Simulation summary

Q: What does r2SCAN+rVV10 give for Ge2Si7Cl [R-3m]?
A: The E_form is -0.16 eV/atom.